Calculated properties

With r²SCAN, we obtain for the fcc Cu(111) / fcc Ir(111) junction (listed from the bottom up, matched at 16:13 surface cells, strained by up to 1.6%, each crystal's close-packed rows turned from the last one's by 14°) (remark: an idealized interface) a Q_Bader/A of the lower Cu of 1.7 e/nm² and a Q_Bader/A of the upper Ir of -1.7 e/nm².
Calculations on the fcc Cu(111) / δ-Ni2Si(010) junction (bottom layer named first, 20:3 surface-cell coincidence, residual strain ≤ 2.3%, close-packed rows at 1° to those of the preceding crystal) with r²SCAN (remark: an idealized interface) yield a Q_Bader/A of the lower Cu of -0.3 e/nm² and a Bader net charge per unit area, upper Ni2Si of 0.3 e/nm².
Calculations on the fcc Cu(111) / W-terminated W5Si3-type W5Si3(110) junction (listed from the bottom up, matched at 12:2 surface cells, strained by up to 1.8%, close-packed rows parallel) with r²SCAN (remark: an idealized interface; a lower structure may exist) yield a Q_Bader/A of the lower Cu of -2.8 e/nm² and a Bader net charge per unit area, upper W5Si3 of 2.8 e/nm².
With r²SCAN, we obtain for the fcc Cu(111)/N-terminated NaCl-type TiN(111) (11 atomic layers)/fcc Cu(111) stack (lowest layer named first, shared in-plane supercell holding 13:9:13 surface cells, peak strain 1%, angle between close-packed rows across the lower interface 14°, across the upper 14°, metal on both sides oriented alike) (remark: an idealized interface) a Q_Bader/A of the lower Cu of 4.5 e/nm², an areal Bader charge density of the TiN of -8.9 e/nm² and a Q_Bader/A of the upper Cu of 4.5 e/nm².
Calculations on the fcc Cu(111) / Al4-terminated Pnma Al3Ni(011) junction (bottom layer named first, 20:2 surface-cell coincidence, residual strain ≤ 2.1%, close-packed rows at 7° to those of the preceding crystal) with r²SCAN (remark: an idealized interface) yield a Q_Bader/A of the lower Cu of -5.0 e/nm² and a Bader net charge per unit area, upper Al3Ni of 5.0 e/nm².